Relaxed structures from a DFT study of Al(N(CH3)2)3 adsorbed on Al-terminated RuAl(100) precovered with 1.9 acac per nm²

They can include metastable forms and reference structures, such as a clean host or a free molecule. Learned potentials proposed many of the starting structures, and made any amorphous part.

A slab (Al73C21H39N3O6Ru54), relaxed in rev-vdW-DF2 with the first 72 atoms held:
196
Lattice="12.6974 0 0 0 12.6974 0 0 0 35" pbc="T T F"
Al 0 0 6
Al 4.233 0 6
Al 8.465 0 6
Al 2.116 2.116 6
Al 6.349 2.116 6
Al 10.581 2.116 6
Al 0 4.233 6
Al 4.233 4.233 6
Al 8.465 4.233 6
Al 2.116 6.349 6
Al 6.349 6.349 6
Al 10.581 6.349 6
Al 0 8.465 6
Al 4.233 8.465 6
Al 8.465 8.465 6
Al 2.116 10.581 6
Al 6.349 10.581 6
Al 10.581 10.581 6
Ru 2.116 0 7.496
Ru 6.349 0 7.496
Ru 10.581 0 7.496
Ru 0 2.116 7.496
Ru 4.233 2.116 7.496
Ru 8.465 2.116 7.496
Ru 2.116 4.233 7.496
Ru 6.349 4.233 7.496
Ru 10.581 4.233 7.496
Ru 0 6.349 7.496
Ru 4.233 6.349 7.496
Ru 8.465 6.349 7.496
Ru 2.116 8.465 7.496
Ru 6.349 8.465 7.496
Ru 10.581 8.465 7.496
Ru 0 10.581 7.496
Ru 4.233 10.581 7.496
Ru 8.465 10.581 7.496
Al 0 0 8.993
Al 4.233 0 8.993
Al 8.465 0 8.993
Al 2.116 2.116 8.993
Al 6.349 2.116 8.993
Al 10.581 2.116 8.993
Al 0 4.233 8.993
Al 4.233 4.233 8.993
Al 8.465 4.233 8.993
Al 2.116 6.349 8.993
Al 6.349 6.349 8.993
Al 10.581 6.349 8.993
Al 0 8.465 8.993
Al 4.233 8.465 8.993
Al 8.465 8.465 8.993
Al 2.116 10.581 8.993
Al 6.349 10.581 8.993
Al 10.581 10.581 8.993
Ru 2.116 0 10.489
Ru 6.349 0 10.489
Ru 10.581 0 10.489
Ru 0 2.116 10.489
Ru 4.233 2.116 10.489
Ru 8.465 2.116 10.489
Ru 2.116 4.233 10.489
Ru 6.349 4.233 10.489
Ru 10.581 4.233 10.489
Ru 0 6.349 10.489
Ru 4.233 6.349 10.489
Ru 8.465 6.349 10.489
Ru 2.116 8.465 10.489
Ru 6.349 8.465 10.489
Ru 10.581 8.465 10.489
Ru 0 10.581 10.489
Ru 4.233 10.581 10.489
Ru 8.465 10.581 10.489
Al 4.232 0.002 11.963
Al 8.474 0.001 11.972
Al 2.119 2.117 11.957
Al 6.353 2.116 11.952
Al 10.575 2.108 11.957
Al 0.006 4.233 11.959
Al 4.23 4.237 11.963
Al 8.461 4.227 11.96
Al 6.346 6.344 11.953
Al 2.115 6.353 11.974
Al 10.588 6.35 11.959
Al 0.004 8.469 11.961
Al 4.225 8.465 11.957
Al 8.467 8.468 11.951
Al 2.108 10.577 11.981
Al 6.343 10.586 11.957
Al 10.585 10.585 11.971
Al 12.693 12.689 11.972
Ru 6.372 0.001 13.521
Ru 4.238 2.147 13.512
Ru 8.465 2.093 13.531
Ru 12.695 2.091 13.495
Ru 6.33 4.235 13.525
Ru 10.578 4.233 13.527
Ru 2.137 4.252 13.541
Ru 0.025 6.343 13.539
Ru 4.216 6.33 13.527
Ru 8.466 6.347 13.534
Ru 2.117 8.464 13.535
Ru 6.349 8.464 13.496
Ru 10.577 8.484 13.51
Ru 4.208 10.584 13.541
Ru 8.477 10.601 13.525
Ru 12.689 10.603 13.542
Ru 2.102 12.68 13.534
Ru 10.582 12.674 13.545
Al 4.236 0.029 14.746
Al 2.116 2.114 14.737
Al -0.001 8.483 14.749
Al 6.347 2.115 14.759
Al 10.589 2.095 14.751
Al 0.017 4.201 14.751
Al 8.446 4.212 14.765
Al 6.33 6.352 14.76
Al 10.601 6.37 14.761
Al 4.232 8.449 14.756
Al 8.464 8.487 14.754
Al 6.347 10.581 14.752
Al 2.081 10.57 14.947
Al 10.581 10.581 14.933
Al 12.691 12.691 14.939
Al 4.231 4.248 14.951
Al 2.134 6.364 14.951
Al 8.488 12.681 14.956
O 10.436 10.567 16.743
O 0.035 0.06 16.772
O 4.271 4.259 16.779
O 2.191 6.334 16.778
O 2.046 10.632 16.785
O 8.41 12.683 16.78
H 4.522 10.7 17.739
C 0.718 0.435 17.801
H 0.159 2.494 17.848
C 2.484 11.322 17.788
C 3.663 3.945 17.873
C 1.864 5.722 17.863
H 12.499 6.252 17.932
C 8.814 0.047 17.999
H 4.272 1.906 17.973
C 10.589 10.947 17.956
H 12.561 10.174 18.176
C 1.887 12.502 18.263
H 8.17 2.049 18.38
C 2.527 4.596 18.382
C 0.164 1.625 18.532
C 3.698 10.762 18.473
C 4.274 2.797 18.627
C 0.686 6.304 18.593
C 9.833 11.965 18.567
C 11.616 10.182 18.743
C 8.083 1.054 18.849
H 11.81 1.425 18.798
H 5.329 3.025 18.85
H 0.865 7.374 18.788
H 11.286 9.133 18.838
H 3.497 9.727 18.796
H 7.008 0.806 18.863
H 2.347 0.247 19.148
H 2.143 4.213 19.328
H 4.02 11.359 19.335
H 0.733 1.878 19.435
H 0.467 5.789 19.537
H 3.747 2.567 19.562
H 10.042 12.148 19.622
H 11.786 10.597 19.745
H 8.457 1.099 19.879
H 5.779 4.597 21.203
H 2.456 2.531 21.879
H 5.325 3.001 21.861
H 7.028 3.523 21.882
C 5.983 3.869 22.015
H 3.068 4.202 22.038
C 2.483 3.42 22.545
H 1.439 3.785 22.633
H 6.525 6.371 22.825
N 5.779 4.447 23.331
H 7.733 5.268 23.531
C 6.666 5.569 23.577
N 3.05 3.103 23.842
H 2.2 1.161 23.956
C 2.276 2.097 24.545
Al 4.539 3.865 24.482
H 6.483 6.006 24.569
H 1.24 2.437 24.746
H 2.741 1.847 25.509
H 6.891 4.045 26.122
N 4.784 4.041 26.243
H 2.727 4.077 26.717
C 6.09 4.139 26.868
C 3.707 4.112 27.213
H 6.225 5.108 27.391
H 6.238 3.342 27.623
H 3.752 5.052 27.799
H 3.75 3.276 27.941
